Simulation summary

Calculations on a Zn atom (bonded to 4 O; 3.11 Å from the defect) at an O vacancy (charge +2; the missing O was bonded to 2 In, 1 Ga and 1 Zn; nearest metals Zn at 2.5 Å, In at 2.5 Å, Ga at 2.7 Å, In at 2.8 Å and Zn at 3.1 Å) in InGaZnO4 in the amorphous phase with HSE06 on r²SCAN geometries (remark: such values missed their lab check; a learned potential made the glass) yield a ⁶⁷Zn quadrupolar coupling constant C_Q of 23.7 MHz.